PBEsol run on Si: the Si(001) surface with 1 F, 1 Si and 1 H added, structure 4282c6 finished: energy from the start = -1.57 eV